DFT results

Formula & Symmetry & Method & Density of electronic states g(E) within roughly 0.4 eV on either side of the Fermi level [states/eV per atom] \\
\hline
HfMoN2 & Pnma & vdW-DF2 & 0.278 \\